compound, symmetry, case, method, remark, E_surf [J/m²]
InGa4Sb5, Imm2, "(100) surface, 6.6 Å film", r²SCAN, -, 0.56
BaCu2Al, P63/mmc, "(10-10) surface, 7.4 Å film", r²SCAN, -, 1.10
monoclinic N₅Nb₃Ti₂ (100), C2/m, thickness t = 10.2 Å, mBEEF, doubtful: it includes the strain energy of another functional's geometry, 1.37
tetragonal Al₂GeSe (110), I-42d, thickness t = 8.1 Å, SOGGA, doubtful: it includes the strain energy of another functional's geometry, 0.69
monoclinic Cu₆NiPt (010), C2/m, thickness t = 7.3 Å, EAM (force field), -, 1.85
rhombohedral In₅N₃P₂ (11-20), R3m, thickness t = 7.5 Å, PBEsol, -, 0.68
monoclinic LaO₆ScY₂ (010), Cm, thickness t = 5.6 Å, PBEsol, -, 1.25
orthorhombic InSr₃Zn (001), Cmcm, thickness t = 8.5 Å, HSE06, doubtful: it includes the strain energy of another functional's geometry, 0.51
cubic BaGeMg (110), P2₁3, thickness t = 15.3 Å, r²SCAN, -, 0.62
tetragonal Ga₂LaPd₂ (100), P4/nmm, thickness t = 4.4 Å, PET-OMAD-S (machine-learned potential), -, 1.01
Ir4RhAl5, P4/mmm, "(110) surface, 8.5 Å film", PBEsol, -, 2.16
tetragonal PdPtZr₆ (100), I4/mmm, thickness t = 7.0 Å, PBEsol, -, 1.84